Simulation summary

- MgZnSe2 (R3m), (11-20) surface, 4.1 Å film: HSE06@PBE calculated band gap 3.64 eV
- ordered Cs<sub>0.75</sub>K<sub>0.25</sub>Cl<sub>0.5</sub>I<sub>0.5</sub> (I4/mmm): DFT-PBEsol calculated band gap 4.07 eV
- altaite (lead monotelluride): DFT-PBE calculated band gap 0.83 eV [experiment: band gap 0.31 eV (cubic, 298 K)]
- K3P (P63/mmc), (0001) surface, 4.9 Å film: PBE0@PBE calculated band gap 1.48 eV